Calculated properties

| Crystal | Case | Theory | Shortest nonbonded distance from adsorbate C to surface H [Å] | Largest change in Hf-C bond length on adsorption [Å] | Largest change in C-C bond length on adsorption [Å] |
|---|---|---|---|---|---|
| HfCp2Me2 adsorbed on α-cristobalite SiO2(101) with 4.9 single silanols per nm² | coverage 0.61 per nm², intact | r²SCAN+rVV10 | 2.40 | -0.033 | 0.011 |